Co7Fe (space group No. 35), uniaxial [010] strain of +1%; GGA-PBE; electronic DOS in a window of about ±0.2 eV centered on the Fermi energy: 0.895 states/eV per atom; spin polarization near the Fermi level: -66.48 %; largest local magnetic moment (spin contribution): 2.564 μ_B; strain energy per atom: 1.127 meV per atom; σ_uniaxial (tensile > 0): 3.252 GPa